Computed values

hydroxylated α-Al2O3(0001), with 15.3 bridging OH per nm², C atom (bonded to 3 H and C; one of 4 alike) of intact adsorbed Ti(OEt)4, coverage 0.73 per nm² | r2SCAN ΔSCF on r2SCAN+rVV10 geometries (remark: its lab check passed, but had no case like this) | core-level C 1s binding energy (from the vacuum level of the adsorbate-free surface, calibrated to one measured line): 289.62 eV
4H-SiC [P63mc], Sc on Si's site next to vanadium (V, which isn't a vacancy) on Si's site, 4H polytype, charge 0, on the Si site with 4 C at 1.88 to 1.89 Å and the Si site with 4 C at 1.89 to 1.90 Å, atom: Sc with 4 C at 2.10 to 2.15 Å, part of the defect | HSE06 ΔSCF on r2SCAN geometries (remark: such values missed their lab check, which had only other elements) | core-level Sc 2p binding-energy shift (relative to Sc on Si's site at charge -1): 0.67 eV
Ru substituting for Al at the Σ3 (112)[1-10] symmetric tilt grain boundary of L1₂ Al₃Sc, solute concentration per unit boundary area: 0.61 nm⁻² | r2SCAN + Landauer transport (remark: this method missed its lab check on pure metals' clean boundaries; may not be converged) | specific resistance added to the clean boundary's: 0.21 fΩ m² | specific resistance: 1.99 fΩ m² | mean electron reflection probability: 52.8 % | Landauer conductance per area: 0.2656 ×10¹⁵ S/m²
amorphous Ga2O3, O atom (bonded to 4 Ga; 3.42 Å from the defect) at an O vacancy holding two H (charge +2; as one H on metal and a hydroxyl; the missing O was bonded to 3 Ga; nearest metals Ga at 1.9 Å, Ga at 2.3 Å, Ga at 2.5 Å, Ga at 2.7 Å and Ga at 2.9 Å) | HSE06 on r2SCAN geometries (remark: such values missed their lab check; a learned potential made the glass) | quadrupole coupling C_Q of ¹⁷O: 2.53 MHz
monoclinic HfO2 [P21/c], Se on O's site, charge -1, spin 1/2, on the O site with 3 Hf at a mean 2.08 Å, about C1 symmetry, nucleus: O with 3 Hf at 2.03 to 2.18 Å, 2.18 Å from the atom with the most spin | DD-PBE0 on HSE06 geometries | isotropic ¹⁷O hyperfine coupling a: -3.09 MHz | axial ¹⁷O hyperfine coupling b (A∥ = a + 2b): -2.33 MHz | quadrupole coupling eQVzz/h of ¹⁷O: 1.76 MHz | net spin on the atom (in its Voronoi cell): 0.051 electrons
the reaction Ni(iPr-amd)* + H* → Ni* + HiPr-amd* on Ni/Si-terminated NiSi(010) (axes b < a < c), HiPr-amd: N,N'-diisopropylacetamidine, iPr-amd: N,N'-diisopropylacetamidinate | optB88-vdW//rev-vdW-DF2 (remark: this method puts whole depositions too far uphill) | reaction energy (each species adsorbed separately): 0.24 eV
bare Cu(100), surface Cu atom (bonded to 8 Cu, and to Si of the adsorbate; level with the adsorbate-free surface's top heavy atom) beside reacted SiHCl3 (split into Cl2HSi (on Cu) and Cl (on Cu)), coverage 0.99 per nm² | r2SCAN+rVV10 (remark: other products may be lower) | shortest bond length Cu-Cu: 2.43 Å | longest bond length Cu-Cu: 2.59 Å | bond length Cu-Si (to the adsorbate): 2.38 Å
a-InGaZnO (In:Ga:Zn = 1:1:4), O atom (bonded to 1 In and 3 Zn; 2.79 Å from the defect) at interstitial H (charge -1; as H on metal; nearest metals Zn at 1.7 Å, In at 2.0 Å, Zn at 2.8 Å, In at 3.3 Å and Zn at 3.4 Å) | HSE06 on r2SCAN geometries (remark: such values missed their lab check; a learned potential made the glass; usually not the lowest form at this charge; the sign means little, as η is near 1) | quadrupole coupling C_Q of ¹⁷O: -1.93 MHz
alpha-quartz GeO2 [P3121], Al on Ge's site next to N on O's site, charge +1, spin 1/2, about C1 symmetry, nucleus: N with 1 O at 1.33 Å, 1 Ge at 1.92 Å and 1 Al at 1.94 Å, part of the defect and with the most spin | DD-PBE0 on HSE06 geometries | isotropic ¹⁴N hyperfine coupling a: 44.1 MHz | axial ¹⁴N hyperfine coupling b (A∥ = a + 2b): 35.9 MHz | quadrupole coupling eQVzz/h of ¹⁴N: 4.64 MHz | net spin on the atom (in its Voronoi cell): 0.682 electrons
ordered Hf₀.₅Zr₀.₅O₂ [No. 7], substitutional Ti on the Hf site (TiHf), net spin moment: 2 μB for charge +2, 1 μB for charge +1 | HSE06 (remark: the same atoms are lower as another defect; the host also self-traps holes; such barriers missed their lab check, and real ones can be far lower) | classical capture barrier from the configuration-coordinate curves (hole capture at charge +1): 0.13 eV
gaseous Zr(OMe)3, name: trimethoxozirconium | binary-encounter-Bethe (BEB) theory on G0W0 levels//ωB97X-D3(BJ) (remark: not checked against measurements) | total electron-impact ionization cross section at 50 eV: 19.0 Å² | total electron-impact ionization cross section at 70 eV: 20.3 Å² | total electron-impact ionization cross section at 100 eV: 19.9 Å² | total electron-impact ionization cross section at 200 eV: 16.2 Å² | total electron-impact ionization cross section at 500 eV: 9.66 Å² | total electron-impact ionization cross section at 1000 eV: 5.90 Å²
Ni(CH₃NC(CH₃)NCH₂) adsorbed at the (100) face of NiAl with Al termination | RPBE//rev-vdW-DF2 (remark: the same calculation in rev-vdW-DF2 missed its lab check) | formation energy (against Ni(s), CH4(g), NH3(g) and H2(g)): 3.87 eV